Calculated properties

Al2BiP [I-42d] by r²SCAN+rVV10 (remark: without LO-TO splitting) -> highest-frequency Γ mode without LO–TO splitting 420 1/cm
barium zinc rhenium oxide (Ba2ZnReO6) [Fm-3m, cubic] by r2SCAN (remark: has imaginary modes; without LO-TO splitting) -> highest-frequency Γ mode without LO–TO splitting 790 1/cm
magnesium nickel oxide (Mg4NiO5) [C2/m, monoclinic] by r²SCAN+U (remark: without LO-TO splitting) -> highest-frequency Γ mode without LO–TO splitting 602 1/cm
monoclinic celsian barium aluminum silicate by r2SCAN (remark: without LO-TO splitting) -> highest-frequency Γ mode without LO–TO splitting 1103 1/cm